According to r²SCAN+rVV10, Ca2 Se4 Sn1 (Pnma) has a formation energy per atom of -1.49 eV per atom.
At the r2SCAN level, F9 Mg2 Tl3 Zn1 (P-3m1) shows a formation energy per atom of -2.83 eV per atom.
At the r2SCAN level, Gd1 O8 P2 Tb1 (I-4m2) shows a formation energy per atom of -3.28 eV per atom.
According to r²SCAN+rVV10, Cl2 H2 U1 (R-3m) has a formation energy per atom of -1.29 eV per atom.